Simulation summary

We ran r2SCAN on Ba<sub>2</sub>AlTe<sub>3</sub>O<sub>12</sub> (R-3m, rhombohedral) and found that its plasma frequency ω<sub>p</sub> is 2.09 eV, its Fermi velocity v<sub>F</sub> (rms) is 4.53 ×10⁵ m/s, its electrical resistivity times electron MFP is 51.5 ×10⁻¹⁶ Ω m², its ω<sub>p</sub>,min is 2.08 eV, its largest intraband plasma frequency is 2.10 eV and its product of bulk resistivity and mean free path (ρ<sub>0λ</sub>) along the optimal axis is 47.8 ×10⁻¹⁶ Ω m².
We ran r2SCAN on Zr<sub>3</sub>CBi (Cmmm, orthorhombic) and found that its plasma frequency ω<sub>p</sub> is 3.03 eV, its Fermi velocity v<sub>F</sub> (rms) is 3.32 ×10⁵ m/s, its electrical resistivity times electron MFP is 19.5 ×10⁻¹⁶ Ω m², its ω<sub>p</sub>,min is 2.42 eV, its largest intraband plasma frequency is 3.94 eV and its product of bulk resistivity and mean free path (ρ<sub>0λ</sub>) along the optimal axis is 11.7 ×10⁻¹⁶ Ω m².